First-principles data

Formula	Symmetry	System	Theory	Remark	E_surf [J m⁻²]	expt.
Ta₂NbC₃	I4/mmm	(001) slab, slab thickness = 6.7 Å	DFT (PBEsol)	doubtful: it includes the strain energy of another functional's geometry	1.9	-
B32 LiZn	-	(111) slab, slab thickness = 7.0 Å	PET-OMAD-S (machine-learned potential)	-	0.8	-
Hg₆SeTe₅	Cm	(010) slab, slab thickness = 20.5 Å	PBE+D3	doubtful: it includes the strain energy of another functional's geometry	0.3	-
ordered CdS₀.₅Se₀.₅	R3m	(11-20) slab, slab thickness = 8.4 Å	DFT (PBEsol)	-	0.4	-
InGaNSb	R3m	(11-20) surface, 3.9 Å film	vdW-DF-C09	doubtful: it includes the strain energy of another functional's geometry	0.5	-
Li₂ZrF₆	P-31m	(10-10) slab, slab thickness = 4.3 Å	LAK	doubtful: it includes the strain energy of another functional's geometry	0.5	-
ReTe₂	Pa-3	(110) slab, slab thickness = 6.9 Å	DFT (PBEsol)	-	1.2	-
ordered MgSn₀.₅Si₀.₅N₂	I-4	(100) slab, slab thickness = 4.7 Å	DFT (PBE)	doubtful: it includes the strain energy of another functional's geometry	1.5	-
Au	Fm-3m	(111) surface, 12.0 Å film	DFT-LDA	doubtful: it includes the strain energy of another functional's geometry	1.3	Au (Fm-3m): mean surface energy = 1.41 J/m² (near melting point)
orthorhombic PtSi	Pnma	(010) surface, 3.6 Å film	optB88-vdW	doubtful: it includes the strain energy of another functional's geometry	1.2	-
LiNbS3	R-3	(11-20) surface, 12.3 Å film	DFT (PBEsol)	-	0.4	-
ZnSnAsP	Cc	(010) slab, slab thickness = 12.2 Å	DFT-LDA	doubtful: it includes the strain energy of another functional's geometry	0.8	-
ordered Cd₀.₆Hg₀.₂Zn₀.₂Te	R3m	(11-20) slab, slab thickness = 6.9 Å	PET-OMAD-S (machine-learned potential)	-	0.3	-
ordered Sc₀.₇₅Al₀.₂₅N	R-3m	(11-20) slab, slab thickness = 7.8 Å	SCAN	doubtful: it includes the strain energy of another functional's geometry	2.9	-
Co2ZrSi2	I4/mmm	(100) surface, 5.6 Å film	r2SCAN meta-GGA	doubtful: it includes the strain energy of another functional's geometry	2.8	-
TaIrSi	Pnma	(010) slab, slab thickness = 7.6 Å	DFT (PBE)	-	2.8	-
ordered W₀.₂Mo₀.₈	Fmmm	(010) slab, slab thickness = 6.6 Å	EAM (force field)	-	2.2	-
RhSb3	Im-3	(110) surface, 3.3 Å film	PET-OMat-S+D3(BJ) (machine-learned potential)	-	1.1	-
PtCu	C2/m	(100) surface, 10.6 Å film	MEAM (force field)	-	1.9	-
NiAs-type NiS	-	(10-10) slab, slab thickness = 11.8 Å	MACE-MPA-0 (machine-learned potential)	-	0.5	-
FeTeS	Pmn2₁	(100) slab, slab thickness = 9.0 Å	MACE-MPA-0 (machine-learned potential)	-	0.5	-
pyrite CuS₂	-	(001) slab, slab thickness = 8.6 Å	DFT-LDA	-	0.5	-
Ga₂AlN₃	Imm2	(010) slab, slab thickness = 18.9 Å	PET-OMat-S (machine-learned potential)	-	1.7	-
CoNi₂Si₆	Immm	(100) slab, slab thickness = 5.7 Å	DFT (PBEsol)	-	1.8	-
Sn2Ge4Se3Te3	Cm	(010) surface, 12.5 Å film	DFT (PBE)	doubtful: it includes the strain energy of another functional's geometry	0.2	-
NiAs-type CrTe	P6₃/mmc	(10-10) slab, slab thickness = 3.5 Å	CHGNet 0.3.0 (machine-learned potential)	-	0.4	-
NiB	Cmcm	(100) slab, slab thickness = 7.2 Å	MACE-MPA-0 (machine-learned potential)	-	2.8	-
Ge₂BiSbTe₅	Cm	(010) slab, slab thickness = 9.1 Å	r2SCAN meta-GGA	-	0.2	-
Co₃Pd	Imm2	(100) slab, slab thickness = 6.4 Å	SevenNet-0 (machine-learned potential)	-	2.1	-
NaLuO2	I41/amd	(001) surface, 10.1 Å film	DFT (PBE)	-	0.8	-
HgMgSeTe	R3m	(11-20) surface, 13.5 Å film	DFT (PBEsol)	doubtful: it includes the strain energy of another functional's geometry	0.3	-
α-cristobalite GeO2	P41212	(001) surface, 7.2 Å film	rSCAN	doubtful: it includes the strain energy of another functional's geometry	1.7	-